First-principles data

m-HfO2, O–S complex (O_i–S_O)
functional: HSE06
binding energy (positive if they attract) (S_O(0) + O_i(-2) → S_O–O_i(-2)): 0.57 eV